DFT results

compound	symmetry	theory	calculated minimum vertical band gap [eV]
ordered GaP$_{0.75}$Sb$_{0.25}$	Cm	vdW-DF3-opt1	0.185